Ti$_{5}$Mn$_{4}$Cu (P4/mmm, No. 123); r2SCAN meta-GGA (remark: doubtful); density of states within about 0.2 eV of the Fermi level 0.921 states/eV per atom; spin polarisation near the Fermi level -48.67 %; largest spin moment on one atom 2.358 μB
Ga$_{8}$P$_{7}$As (Fmm2, No. 42); r2SCAN meta-GGA; lattice constant a 7.748 Å; lattice constant b 15.49 Å; lattice constant c 10.95 Å
(110) CaZr$_{4}$Zn$_{5}$ surface (P4/mmm, No. 123), 4.7 Å slab; HSE06 hybrid DFT; density of states within about 0.2 eV of the Fermi level 0.730 states/eV per atom
CsRbLi$_{2}$Br$_{4}$ (Imm2, No. 44); sX-LDA; calculated band gap 4.92 eV